formula	symmetry	case	theory	result
Y$_4$Ni$_3$Bi$_8$	P$\bar{4}$m2	-	PBEsol	electronic density of states near the Fermi level (within about 0.4 eV) 0.578 states/eV per atom
Ca$_2$BiAs(110)	P4/mmm	12.5 Å slab	HLE17	work function 4.10 eV